orthorhombic titanium disilicide (TiSi₂) in Fddd, random distribution of interstitial oxygen, 2.9 per 100 lattice sites, atoms at rest, averaged over directions
functional: r²SCAN + Kubo-Greenwood on PBEsol geometries
remark: not checked against measurements; the interstitials may not be on their most stable site; another site could change it twofold or more
residual electrical resistivity: 55.0 μΩ cm
ρ_res/c (c = defect concentration): 19 μΩ cm per % of sites